Simulation summary

Within r2SCAN+rVV10, wurtzite-structure ZnS with 33.3% of its cation sites occupied by Mg (fully relaxed, single Zn32Mg16S48 SQS) is found to have a mean Born effective charge of Zn (perpendicular to c) of 1.92 e, a mean Born effective charge of Zn (along c) of 2.00 e, a mean Born effective charge of Mg (perpendicular to c) of 1.92 e, a mean Born effective charge of Mg (along c) of 2.02 e, a mean Born effective charge of S (perpendicular to c) of -1.92 e and a mean Born effective charge of S (along c) of -2.00 e.